formula; case; theory; remark; result
neutral Si atom interacting with a neutral Cu atom in vacuum; lowest-lying state found, measured from the free-atom dissociation limit; scalar-relativistic CCSD(T); not checked against measurements; "interaction energy (1.1 Å apart) 33.45 eV; interaction energy (1.2 Å apart) 20.93 eV; interaction energy (1.3 Å apart) 12.98 eV; interaction energy (1.4 Å apart) 7.767 eV; interaction energy (1.5 Å apart) 4.116 eV; interaction energy (1.6 Å apart) 1.641 eV"
neutral Be atom interacting with a neutral Au atom in vacuum; lowest-lying state found, measured from the free-atom dissociation limit; scalar-relativistic MP2; not checked against measurements; "interaction energy (1.6 Å apart) -0.303 eV; interaction energy (1.8 Å apart) -2.039 eV"
neutral Li atom interacting with a neutral Rh atom in vacuum; lowest-lying state found, measured from the free-atom dissociation limit; scalar-relativistic Hartree-Fock; not checked against measurements; "interaction energy (1.4 Å apart) 5.261 eV; interaction energy (1.5 Å apart) 3.825 eV; interaction energy (1.6 Å apart) 2.795 eV; interaction energy (1.8 Å apart) 1.381 eV; interaction energy (2 Å apart) 0.517 eV"
an isolated pair of neutral Ar and Hf atoms; lowest electronic state found, relative to the separate atoms; scalar-relativistic MP2; "not checked against measurements; lacks spin-orbit coupling, which matters here"; "interaction energy (1.6 Å apart) 14.10 eV; interaction energy (1.8 Å apart) 6.706 eV; interaction energy (2 Å apart) 3.219 eV; interaction energy (2.2 Å apart) 1.626 eV; interaction energy (2.4 Å apart) 0.885 eV; interaction energy (2.6 Å apart) 0.514 eV"
neutral Mn atom interacting with a neutral Cu atom in vacuum; lowest-lying state found, measured from the free-atom dissociation limit; scalar-relativistic ωB97M-V; not checked against measurements; "interaction energy (2 Å apart) -0.089 eV; interaction energy (2.2 Å apart) -0.729 eV"
neutral Zr atom interacting with a neutral Cs atom in vacuum; lowest-lying state found, measured from the free-atom dissociation limit; scalar-relativistic MP2; not checked against measurements; interaction energy (3 Å apart) -0.061 eV
neutral Rb atom interacting with a neutral I atom in vacuum; lowest-lying state found, measured from the free-atom dissociation limit; scalar-relativistic r2SCAN; not checked against measurements; "interaction energy (0.3 Å apart) 11403.7 eV; interaction energy (0.35 Å apart) 7810.0 eV; interaction energy (0.4 Å apart) 5388.3 eV; interaction energy (0.45 Å apart) 3831.0 eV; interaction energy (0.5 Å apart) 2824.9 eV; interaction energy (0.6 Å apart) 1647.3 eV"
neutral Mg atom interacting with a neutral Y atom in vacuum; lowest-lying state found, measured from the free-atom dissociation limit; scalar-relativistic LDA; not checked against measurements; "interaction energy (0.5 Å apart) 967.2 eV; interaction energy (0.6 Å apart) 546.0 eV; interaction energy (0.7 Å apart) 322.7 eV; interaction energy (0.8 Å apart) 204.3 eV; interaction energy (0.9 Å apart) 137.4 eV; interaction energy (1 Å apart) 95.77 eV"
neutral Li atom interacting with a neutral Be atom in vacuum; lowest-lying state found, measured from the free-atom dissociation limit; scalar-relativistic MP2; not checked against measurements; "interaction energy (2 Å apart) 0.315 eV; interaction energy (2.2 Å apart) -0.051 eV"
an isolated pair of neutral H and Pd atoms; lowest electronic state found, relative to the separate atoms; scalar-relativistic Hartree-Fock; not checked against measurements; "interaction energy (1.2 Å apart) 0.200 eV; interaction energy (1.3 Å apart) -0.742 eV"
neutral Y atom interacting with a neutral Os atom in vacuum; lowest-lying state found, measured from the free-atom dissociation limit; scalar-relativistic MP2; "not checked against measurements; lacks spin-orbit coupling, which matters here; far from CCSD(T), as second order isn't enough"; "interaction energy (1.5 Å apart) 12.92 eV; interaction energy (1.6 Å apart) 4.732 eV; interaction energy (1.8 Å apart) -2.859 eV"
neutral Al atom interacting with a neutral Co atom in vacuum; lowest-lying state found, measured from the free-atom dissociation limit; scalar-relativistic LDA; not checked against measurements; "interaction energy (1 Å apart) 49.57 eV; interaction energy (1.1 Å apart) 29.12 eV; interaction energy (1.2 Å apart) 17.15 eV; interaction energy (1.3 Å apart) 9.951 eV; interaction energy (1.4 Å apart) 5.472 eV; interaction energy (1.5 Å apart) 2.323 eV"
an isolated pair of neutral Na and Sn atoms; lowest electronic state found, relative to the separate atoms; scalar-relativistic Hartree-Fock; "not checked against measurements; the basis may hold a barely bound electron too tightly"; interaction energy (0.2 Å apart) 9937.6 eV
an isolated pair of neutral H and Zr atoms; lowest electronic state found, relative to the separate atoms; scalar-relativistic Hartree-Fock; not checked against measurements; "interaction energy (0.25 Å apart) 530.4 eV; interaction energy (0.3 Å apart) 367.3 eV; interaction energy (0.35 Å apart) 266.6 eV; interaction energy (0.4 Å apart) 198.4 eV; interaction energy (0.45 Å apart) 149.5 eV; interaction energy (0.5 Å apart) 113.2 eV"
neutral Cu atom interacting with a neutral W atom in vacuum; lowest-lying state found, measured from the free-atom dissociation limit; scalar-relativistic CCSD(T); "not checked against measurements; lacks spin-orbit coupling, which matters here"; "interaction energy (1.1 Å apart) 88.79 eV; interaction energy (1.2 Å apart) 54.44 eV; interaction energy (1.3 Å apart) 33.50 eV; interaction energy (1.4 Å apart) 20.61 eV; interaction energy (1.5 Å apart) 12.54 eV; interaction energy (1.6 Å apart) 7.366 eV"
neutral Zn atom interacting with a neutral Hg atom in vacuum; lowest-lying state found, measured from the free-atom dissociation limit; scalar-relativistic PBE0; not checked against measurements; "interaction energy (2.4 Å apart) 0.525 eV; interaction energy (2.6 Å apart) 0.199 eV; interaction energy (2.8 Å apart) 0.054 eV"
an isolated pair of neutral Se and Cd atoms; lowest electronic state found, relative to the separate atoms; scalar-relativistic PBE0; not checked against measurements; "interaction energy (2.2 Å apart) -0.739 eV; interaction energy (2.4 Å apart) -0.905 eV"
neutral Sn atom interacting with a neutral La atom in vacuum; lowest-lying state found, measured from the free-atom dissociation limit; scalar-relativistic r2SCAN; "not checked against measurements; r2SCAN's free La atom has a configuration that isn't the lowest in CCSD(T)"; "interaction energy (1.2 Å apart) 137.0 eV; interaction energy (1.3 Å apart) 94.73 eV; interaction energy (1.4 Å apart) 66.00 eV; interaction energy (1.5 Å apart) 45.78 eV; interaction energy (1.6 Å apart) 31.39 eV; interaction energy (1.8 Å apart) 13.84 eV"
neutral Pd atom interacting with a neutral Pt atom in vacuum; lowest-lying state found, measured from the free-atom dissociation limit; scalar-relativistic ωB97M-V; "not checked against measurements; lacks spin-orbit coupling, which matters here"; "interaction energy (1.1 Å apart) 166.0 eV; interaction energy (1.2 Å apart) 105.9 eV; interaction energy (1.3 Å apart) 67.50 eV; interaction energy (1.4 Å apart) 42.81 eV; interaction energy (1.5 Å apart) 26.67 eV; interaction energy (1.6 Å apart) 16.26 eV"
an isolated pair of neutral V and Cu atoms; lowest electronic state found, relative to the separate atoms; scalar-relativistic PBE0; not checked against measurements; "interaction energy (0.2 Å apart) 12061.6 eV; interaction energy (0.25 Å apart) 7312.1 eV; interaction energy (0.3 Å apart) 4708.6 eV; interaction energy (0.35 Å apart) 3203.3 eV; interaction energy (0.4 Å apart) 2279.6 eV; interaction energy (0.45 Å apart) 1614.9 eV"
an isolated pair of neutral O and Cr atoms; lowest electronic state found, relative to the separate atoms; scalar-relativistic PBE0; not checked against measurements; "interaction energy (0.9 Å apart) 35.01 eV; interaction energy (1 Å apart) 18.84 eV; interaction energy (1.1 Å apart) 8.936 eV; interaction energy (1.2 Å apart) 2.833 eV; interaction energy (1.3 Å apart) -0.957 eV; interaction energy (1.4 Å apart) -3.017 eV"
an isolated pair of neutral Fe and Ir atoms; lowest electronic state found, relative to the separate atoms; scalar-relativistic Hartree-Fock; "not checked against measurements; lacks spin-orbit coupling, which matters here"; "interaction energy (1.6 Å apart) 11.31 eV; interaction energy (1.8 Å apart) 4.840 eV; interaction energy (2 Å apart) 2.063 eV"
neutral Cl atom interacting with a neutral K atom in vacuum; lowest-lying state found, measured from the free-atom dissociation limit; scalar-relativistic ωB97M-V; not checked against measurements; "interaction energy (0.45 Å apart) 1020.0 eV; interaction energy (0.5 Å apart) 770.6 eV; interaction energy (0.6 Å apart) 473.3 eV; interaction energy (0.7 Å apart) 313.2 eV; interaction energy (0.8 Å apart) 208.0 eV; interaction energy (0.9 Å apart) 135.3 eV"
neutral Se atom interacting with a neutral Cs atom in vacuum; lowest-lying state found, measured from the free-atom dissociation limit; scalar-relativistic MP2; not checked against measurements; "interaction energy (1.3 Å apart) 73.59 eV; interaction energy (1.4 Å apart) 50.32 eV; interaction energy (1.5 Å apart) 34.28 eV; interaction energy (1.6 Å apart) 23.30 eV; interaction energy (1.8 Å apart) 10.50 eV; interaction energy (2 Å apart) 4.003 eV"
neutral Al atom interacting with a neutral La atom in vacuum; lowest-lying state found, measured from the free-atom dissociation limit; scalar-relativistic PBE0; not checked against measurements; "interaction energy (1.2 Å apart) 68.35 eV; interaction energy (1.3 Å apart) 47.22 eV; interaction energy (1.4 Å apart) 31.87 eV; interaction energy (1.5 Å apart) 21.21 eV; interaction energy (1.6 Å apart) 13.91 eV; interaction energy (1.8 Å apart) 5.530 eV"
an isolated pair of neutral Cl and Mo atoms; lowest electronic state found, relative to the separate atoms; scalar-relativistic LDA; not checked against measurements; "interaction energy (0.25 Å apart) 7741.4 eV; interaction energy (0.3 Å apart) 5091.7 eV; interaction energy (0.35 Å apart) 3546.8 eV; interaction energy (0.4 Å apart) 2499.1 eV; interaction energy (0.45 Å apart) 1777.0 eV; interaction energy (0.5 Å apart) 1300.7 eV"
neutral Pd atom interacting with a neutral Hf atom in vacuum; lowest-lying state found, measured from the free-atom dissociation limit; scalar-relativistic r2SCAN; "not checked against measurements; lacks spin-orbit coupling, which matters here"; "interaction energy (1.8 Å apart) 0.261 eV; interaction energy (2 Å apart) -2.690 eV; interaction energy (2.2 Å apart) -3.501 eV"
neutral Al atom interacting with a neutral Tl atom in vacuum; lowest-lying state found, measured from the free-atom dissociation limit; scalar-relativistic MP2; "not checked against measurements; lacks spin-orbit coupling, which matters here"; "interaction energy (1 Å apart) 134.2 eV; interaction energy (1.1 Å apart) 85.91 eV; interaction energy (1.2 Å apart) 55.95 eV; interaction energy (1.3 Å apart) 36.96 eV; interaction energy (1.4 Å apart) 24.61 eV; interaction energy (1.5 Å apart) 16.39 eV"
neutral Xe atom interacting with a neutral Ba atom in vacuum; lowest-lying state found, measured from the free-atom dissociation limit; scalar-relativistic PBE0; not checked against measurements; "interaction energy (1.4 Å apart) 94.88 eV; interaction energy (1.5 Å apart) 70.01 eV; interaction energy (1.6 Å apart) 51.99 eV; interaction energy (1.8 Å apart) 27.93 eV; interaction energy (2 Å apart) 14.95 eV; interaction energy (2.2 Å apart) 8.031 eV"
an isolated pair of neutral Cl and Br atoms; lowest electronic state found, relative to the separate atoms; scalar-relativistic r2SCAN; not checked against measurements; "interaction energy (0.5 Å apart) 1170.3 eV; interaction energy (0.6 Å apart) 649.8 eV; interaction energy (0.7 Å apart) 394.4 eV; interaction energy (0.8 Å apart) 256.0 eV; interaction energy (0.9 Å apart) 169.6 eV; interaction energy (1 Å apart) 111.9 eV"
an isolated pair of neutral Na and Mn atoms; lowest electronic state found, relative to the separate atoms; scalar-relativistic r2SCAN; not checked against measurements; "interaction energy (1 Å apart) 55.27 eV; interaction energy (1.1 Å apart) 36.07 eV; interaction energy (1.2 Å apart) 23.76 eV; interaction energy (1.3 Å apart) 15.92 eV; interaction energy (1.4 Å apart) 10.93 eV; interaction energy (1.5 Å apart) 7.600 eV"
neutral Mg atom interacting with a neutral Zr atom in vacuum; lowest-lying state found, measured from the free-atom dissociation limit; scalar-relativistic r2SCAN; "not checked against measurements; r2SCAN's free Zr atom has a configuration that isn't the lowest in CCSD(T)"; "interaction energy (1.5 Å apart) 15.03 eV; interaction energy (1.6 Å apart) 10.70 eV; interaction energy (1.8 Å apart) 5.521 eV; interaction energy (2 Å apart) 2.599 eV; interaction energy (2.2 Å apart) 1.005 eV; interaction energy (2.4 Å apart) 0.118 eV"